Computed values

compound & space group & case & measured & theory & remark & result \\
\hline
rock-salt Al0.75Sc0.25N co-doped with 2.08 at.% Zn and 2.08 at.% Hf (cation basis) & - & stress-free, one quasi-random Al34Sc12HfZnN48 cell & - & r2SCAN & not checked against measurements & a 4.196 angstrom \\
ZrO2:(Zn,Mo) in the polar Pca2₁ phase, on 6.25% and 6.25% of cation sites respectively & - & stress-free, one quasi-random Zr28Zn2Mo2O64 cell & - & r2SCAN & not checked against measurements & a 5.291 angstrom; b 5.050 angstrom; cell length c 5.086 angstrom \\
rock-salt GaN co-doped with 37.5 at.% Mg and 12.5 at.% W (cation basis) & - & stress-free, one quasi-random Ga24Mg18W6N48 cell & - & PBEsol & not checked against measurements & a 4.303 angstrom \\
rock-salt GaN co-doped with 8.33 at.% Ca and 8.33 at.% Sn (cation basis) & - & stress-free, one quasi-random Ga40Ca4Sn4N48 cell & - & LDA & not checked against measurements & a 4.285 angstrom \\
rock-salt AlN co-doped with 8.33 at.% Li and 8.33 at.% P (cation basis) & - & stress-free, one quasi-random Al40Li4P4N48 cell & - & PBEsol & not checked against measurements & a 4.032 angstrom \\
AlN with dual cation substitution by Sr (8.33%) and Hf (8.33%) in the layered-hexagonal (h-BN-type) phase, layers held planar & - & stress-free, one quasi-random Al40Sr4Hf4N48 cell & - & r²SCAN+rVV10 & not checked against measurements & a 3.405 angstrom; cell length c 4.342 angstrom \\
Al0.75Sc0.25N, layered hexagonal, buckling suppressed by constraint, Si dopant on 6.25% and compensating V_cation on 2.08% of cation sites & - & clamped to the wurtzite phase's (0001) plane at +3% biaxial strain, one quasi-random Al32Sc12Si3N48 cell & - & PBEsol & not checked against measurements & a 3.315 angstrom; cell length c 4.332 angstrom \\
perovskite-type BaTiO3 in which yttrium replaces 1 of the barium atoms and aluminum replaces 1 of the titanium atoms in 8 formula units & - & one quasi-random cell, stress-free, space group Cm, pseudocubic axes a ≤ b ≤ c & - & LDA & not checked against measurements & lattice constant a 3.904 angstrom; lattice constant b 3.904 angstrom; unit-cell dimension c 3.950 angstrom; V/Z 60.19 Å^3; average cation–anion–cation bond angle between linked octahedra 174.3 degrees; max(abs(α − 90°), abs(β − 90°), abs(γ − 90°)) 0.1 degrees \\
AlN with dual cation substitution by Zn (16.7%) and Zr (16.7%) in the layered-hexagonal (h-BN-type) phase, layers held planar & - & clamped to the wurtzite phase's (0001) plane at -2% biaxial strain, one quasi-random Al32Zn8Zr8N48 cell & - & r²SCAN+rVV10 & not checked against measurements & a 3.156 angstrom; cell length c 4.808 angstrom \\
polar orthorhombic (Pca21) HfO2 with La on 3.12% of the cation sites and P on 3.12% of the cation sites & - & stress-free, one quasi-random Hf30LaPO64 cell & - & LDA & not checked against measurements & a 5.199 angstrom; b 4.991 angstrom; cell length c 5.035 angstrom \\
(11-20)-oriented 180° domain wall in Al0.583Lu0.417N with the wurtzite structure & - & the armchair inversion boundary, one random arrangement of 240 sites & - & r²SCAN+rVV10 & - & a-axis lattice parameter (single domain) 3.373 angstrom; c_single-domain 5.107 angstrom \\
zinc blende GaN co-doped with 25% Be and 25% Ge on the cation sites & - & stress-free, one quasi-random Ga24Be12Ge12N48 cell & - & PBEsol & not checked against measurements & a 4.357 angstrom \\
6.25 cat% Al-doped polar orthorhombic ZrO2 (Pca21) with charge-compensating vacancies on 1.56% of the oxygen sites and dopants sequentially filling neighboring cation layers perpendicular to the c axis & - & stress-free, Zr30Al2O63 cell & - & LDA & not checked against measurements & a 5.196 angstrom; b 5.005 angstrom; cell length c 5.021 angstrom \\
hafnium-doped zinc blende ZnO, 4.17% of cation sites, with vacancy compensation on 4.17% of cation sites & - & stress-free, one quasi-random Zn44Hf2O48 cell & - & LDA & not checked against measurements & a 4.485 angstrom \\
Pca2₁ HfO2 with 12.5% Sc on cation sites, compensated by vacancies on 3.12% of O sites & - & (001) film at 0% biaxial strain, one quasi-random Hf28Sc4O62 cell & - & r2SCAN & not checked against measurements & a 5.220 angstrom; b 5.041 angstrom; cell length c 5.070 angstrom \\
HfO2 in the polar orthorhombic Pca2_1 structure with S substituted on 3.12% of the anion sites & - & stress-free, Hf32O62S2 cell & - & r²SCAN+rVV10 & not checked against measurements & a 5.262 angstrom; b 5.054 angstrom; cell length c 5.057 angstrom \\
Zn0.67Mg0.33O, layered hexagonal, buckling suppressed by constraint, Sc dopant on 12.5% and compensating V_cation on 6.25% of cation sites & - & stress-free, one quasi-random Zn23Mg16Sc6O48 cell & - & r²SCAN+rVV10 & not checked against measurements & a 3.486 angstrom; cell length c 4.331 angstrom \\
Al0.75Sc0.25N, layered hexagonal, buckling suppressed by constraint, Hf dopant on 6.25% and compensating V_cation on 2.08% of cation sites & - & clamped to the wurtzite phase's (0001) plane at -3% biaxial strain, one quasi-random Al32Sc12Hf3N48 cell & - & PBEsol & not checked against measurements & a 3.184 angstrom; cell length c 4.639 angstrom \\
AlN with dual cation substitution by Mg (8.33%) and Ge (8.33%) in the layered-hexagonal (h-BN-type) phase, layers held planar & - & stress-free, one quasi-random Al40Mg4Ge4N48 cell & - & r2SCAN & not checked against measurements & a 3.313 angstrom; cell length c 4.185 angstrom \\
ZnS, layered hexagonal, buckling suppressed by constraint, Mg dopant on 50% of cation sites & - & stress-free, one quasi-random Zn24Mg24S48 cell & - & PBEsol & not checked against measurements & a 4.120 angstrom; cell length c 5.430 angstrom \\
layered hexagonal (held flat) GaN with Zn on 8.33% of the cation sites and Si on 8.33% of the cation sites & - & clamped to the wurtzite phase's (0001) plane at -2% biaxial strain, one quasi-random Ga40Zn4Si4N48 cell & - & PBEsol & not checked against measurements & a 3.104 angstrom; cell length c 5.385 angstrom \\
perovskite-type BaTiO3 in which strontium replaces 4 of the barium atoms and zirconium replaces 4 of the titanium atoms in 8 formula units & - & one quasi-random cell, stress-free, space group P1, pseudocubic axes a ≤ b ≤ c & - & r²SCAN+rVV10 & not checked against measurements & lattice constant a 4.043 angstrom; lattice constant b 4.067 angstrom; unit-cell dimension c 4.069 angstrom; V/Z 66.90 Å^3; average cation–anion–cation bond angle between linked octahedra 168.3 degrees; max(abs(α − 90°), abs(β − 90°), abs(γ − 90°)) 0.1 degrees \\
perovskite SrZrO3 with 1 Y for Zr and 1 interstitial H in 8 formula units & - & lowest arrangement found, stress-free, space group P1, pseudocubic axes a ≤ b ≤ c & - & r²SCAN+rVV10 & not checked against measurements & lattice constant a 4.096 angstrom; lattice constant b 4.123 angstrom; unit-cell dimension c 4.156 angstrom; V/Z 70.19 Å^3; average cation–anion–cation bond angle between linked octahedra 153.7 degrees; max(abs(α − 90°), abs(β − 90°), abs(γ − 90°)) 0.6 degrees \\
Be-doped rock-salt ZnO (4 Be replacing Zn in 16 formula units) & - & one quasi-random cell, stress-free, space group P1, pseudocubic axes a ≤ b ≤ c & - & PBEsol & not checked against measurements; the rock-salt cell is probably only metastable; the rock-salt cell is far from its ideal form; functionals give different forms of the rock-salt cell & lattice constant a 4.076 angstrom; lattice constant b 4.225 angstrom; unit-cell dimension c 4.744 angstrom; V/Z 20.42 Å^3; max(abs(α − 90°), abs(β − 90°), abs(γ − 90°)) 1.3 degrees \\
Ca-substituted perovskite SrTiO3 (4 Ca on Sr sites per 8 formula units) & - & one quasi-random cell, (111) film at -2% biaxial strain, space group P1, pseudocubic axes a ≤ b ≤ c & - & LDA & not checked against measurements & lattice constant a 3.781 angstrom; lattice constant b 3.785 angstrom; unit-cell dimension c 3.793 angstrom; V/Z 54.25 Å^3 \\
zinc blende AlN co-doped with 8.33% Li and 16.7% Si on the cation sites & - & stress-free, one quasi-random Al36Si8Li4N48 cell & - & LDA & not checked against measurements & a 4.316 angstrom \\
rocksalt-structured Zn0.67Mg0.33O with substitutional Al (4.17% of cation sites) and charge-compensating cation vacancies (2.08% of cation sites) & - & stress-free, one quasi-random Zn29Mg16Al2O48 cell & - & PBEsol & not checked against measurements & a 4.237 angstrom \\
Al0.67Sc0.33N, layered hexagonal, buckling suppressed by constraint, Y dopant on 16.7% of cation sites & - & clamped to the wurtzite phase's (0001) plane at +2% biaxial strain, one quasi-random Al24Sc16Y8N48 cell & - & r2SCAN & not checked against measurements & a 3.472 angstrom; cell length c 4.573 angstrom \\
rock-salt AlN co-doped with 25 at.% Zn and 25 at.% Sn (cation basis) & - & stress-free, one quasi-random Al24Zn12Sn12N48 cell & - & r2SCAN & not checked against measurements & a 4.279 angstrom \\
rock-salt GaN co-doped with 25 at.% Be and 25 at.% Zr (cation basis) & - & stress-free, one quasi-random Ga24Be12Zr12N48 cell & - & r²SCAN+rVV10 & not checked against measurements & a 4.345 angstrom \\
anatase TiO2 with 1 Nd for Ti and 1 interstitial H in 16 formula units & - & lowest arrangement found, stress-free, space group Pm, the ideal anatase cell's axes a ≤ b & - & PBEsol & not checked against measurements & lattice constant a 3.774 angstrom; lattice constant b 3.790 angstrom; unit-cell dimension c 9.943 angstrom; V/Z 35.55 Å^3; max(abs(α − 90°), abs(β − 90°), abs(γ − 90°)) 0.6 degrees \\
WC & #187 & WC-type structure, under a constant hydrostatic pressure of 8 GPa & WC (hP2, P-6m2) at ambient pressure: a = 2.91 Å & PBEsol & - & lattice constant a 2.880 angstrom; cell length c 2.813 angstrom \\